With DFT-PBE, we obtain for tetragonal Er₄Mn₃Ga₈Ge₈ (space group P4/mmm) a ΔEf of -0.35 eV atom⁻¹.
Calculations on HfNb5CN5 (space group P3m1) with DFT-PBEsol yield an electronic density of states near the Fermi level (within about 0.4 eV) of 0.407 states/eV per atom.